DFT results

When melt-quenched amorphous arsenic-antimony-tellurium (13 at.% As, 32 at.% Sb and 55 at.% Te) is calculated with r2SCAN+rVV10 (remark: a learned potential made the glass), the mass per unit volume is 5.767 g/cm3, the modulus of elasticity is 20.5 GPa, the average atomic coordination is 2.66, the mean bond distance is 2.837 Å and the formation energy per atom (E$_{form}$) is 0.0390 eV per atom.
When melt-quenched amorphous silicon-sulfur (29 at.% Si and 71 at.% S) is calculated with r2SCAN with HSE06's shift (remark: a learned potential made the glass), the refractive index (1550 nm) is 1.824.
We ran r2SCAN+rVV10 on amorphous Si48Al34Ca18 oxynitride with 31% N (remark: a learned potential made the glass) and found that its mass per unit volume is 2.909 g/cm3, its modulus of elasticity is 131 GPa, its average cation coordination number is 4.54, its mean bond distance is 1.923 Å and its formation energy per atom (E$_{form}$) is -2.51 eV per atom.
We ran r2SCAN with HSE06's shift on melt-quenched amorphous germanium-arsenic-antimony-sulfur (25 at.% Ge, 18 at.% As, 20 at.% Sb and 37 at.% S) (remark: a learned potential made the glass) and found that its refractive index (1550 nm) is 3.801.
When melt-quenched amorphous Si$_{32}$Al$_{9.6}$O$_{18.7}$N$_{39.7}$ is calculated with r2SCAN+rVV10 (remark: a learned potential made the glass), the mass per unit volume is 3.017 g/cm3, the modulus of elasticity is 213 GPa, the average cation coordination number is 4.04, the mean bond distance is 1.748 Å and the formation energy per atom (E$_{form}$) is -1.67 eV per atom.
When melt-quenched amorphous Ti$_{19.3}$Hf$_{12.3}$Ge$_{1.7}$O$_{66.7}$ is calculated with r²SCAN (remark: a learned potential made the glass), the static dielectric constant is 22.7.
We ran r²SCAN on melt-quenched amorphous Y$_{23}$Si$_{15.9}$Al$_{2.9}$O$_{33.2}$N$_{25}$ (remark: a learned potential made the glass) and found that its static dielectric constant is 15.4.
We ran r2SCAN+rVV10 on melt-quenched amorphous In$_{19.4}$Ge$_{9.1}$Si$_{4.8}$Sn$_{3.3}$O$_{63.4}$ (remark: a learned potential made the glass) and found that its mass per unit volume is 5.689 g/cm3, its modulus of elasticity is 92.4 GPa, its average cation coordination number is 5.10, its mean bond distance is 2.012 Å and its formation energy per atom (E$_{form}$) is -1.94 eV per atom.
We ran r2SCAN with HSE06's shift on melt-quenched amorphous Si$_{24}$Ba$_{8.5}$Al$_{4.4}$O$_{63.1}$ (remark: a learned potential made the glass) and found that its theoretical Tauc band gap is 6.31 eV and its refractive index (633 nm) is 1.579.
When amorphous Al32Ta7Te61 oxide is calculated with r²SCAN (remark: a learned potential made the glass), the static dielectric constant is 14.6.
We ran r2SCAN with HSE06's shift on melt-quenched amorphous Si$_{15.1}$Mg$_{13.5}$Al$_{11.1}$O$_{60.3}$ (remark: a learned potential made the glass) and found that its theoretical Tauc band gap is 5.95 eV and its refractive index (633 nm) is 1.592.
When amorphous Si66Li19Zr15 oxide is calculated with r2SCAN with HSE06's shift (remark: a learned potential made the glass), the theoretical Tauc band gap is 6.10 eV and the refractive index (633 nm) is 1.611.
When melt-quenched amorphous Si$_{26.9}$Y$_{4.6}$Sr$_{3.9}$O$_{64.6}$ is calculated with r²SCAN (remark: a learned potential made the glass), the static dielectric constant is 6.38.
We ran r2SCAN with HSE06's shift on melt-quenched amorphous IGZO (In:Zn:Ga = 47:31:22) (remark: a learned potential made the glass) and found that its refractive index (633 nm) is 2.072.
We ran r2SCAN with HSE06's shift on melt-quenched amorphous SiN$_{1.174}$ (mass density 2.934 g cm⁻³) (remark: a learned potential made the glass; this method failed a lab check: refractive index) and found that its refractive index (633 nm) is 2.237.
We ran r2SCAN+rVV10 on melt-quenched amorphous Si:H (25 at.% H, mass density 1.991 g cm⁻³) (remark: a learned potential made the glass) and found that its modulus of elasticity is 76.0 GPa, its average atomic coordination is 3.99, its mean bond distance is 2.354 Å, its formation energy per atom (E$_{form}$) is 0.214 eV per atom and its pressure P is -0.057 GPa.
We ran r2SCAN+rVV10 on melt-quenched amorphous Si$_{0.797}$N$_{0.203}$:H (26 at.% H, mass density 2.456 g cm⁻³) (remark: a learned potential made the glass) and found that its modulus of elasticity is 115 GPa, its average atomic coordination is 3.80, its mean bond distance is 2.119 Å, its formation energy per atom (E$_{form}$) is -0.0791 eV per atom and its pressure P is 6.1 GPa.
When melt-quenched amorphous Hf$_{26.9}$Al$_{4.7}$Si$_{4.3}$O$_{53.9}$N$_{10.3}$ is calculated with r²SCAN (remark: a learned potential made the glass), the static dielectric constant is 17.6.
When melt-quenched amorphous GeS$_3$ is calculated with a learned potential, the density (d) is 2.263 g/cm3, the number of atoms per unit volume is 32.29 atoms/nm³ and the average coordination number Z is 2.505.
We ran r2SCAN with HSE06's shift on amorphous Sb27Ge16Se57 (remark: a learned potential made the glass; this method failed a lab check: Tauc gap, between like materials) and found that its theoretical Tauc band gap is 1.16 eV.
When amorphous Al80La20 oxide is calculated with r2SCAN+rVV10 (remark: a learned potential made the glass), the mass per unit volume is 3.946 g/cm3, the modulus of elasticity is 118 GPa, the average cation coordination number is 5.00, the mean bond distance is 2.011 Å and the formation energy per atom (E$_{form}$) is -3.34 eV per atom.
We ran r²SCAN on melt-quenched amorphous germanium-antimony-tellurium-selenium (23 at.% Ge, 23 at.% Sb, 25 at.% Te and 29 at.% Se) (remark: a learned potential made the glass) and found that its static dielectric constant is 26.2.
When melt-quenched amorphous Hf$_{28.5}$Al$_{4.2}$Ba$_{2.1}$O$_{65.3}$ is calculated with r2SCAN with HSE06's shift (remark: a learned potential made the glass), the theoretical Tauc band gap is 5.52 eV and the refractive index (633 nm) is 2.041.
We ran r2SCAN with HSE06's shift on melt-quenched amorphous germanium-antimony-tellurium (12 at.% Ge, 54 at.% Sb and 34 at.% Te) (remark: a learned potential made the glass; this method failed a lab check: Tauc gap, between like materials) and found that its theoretical Tauc band gap is 0.263 eV.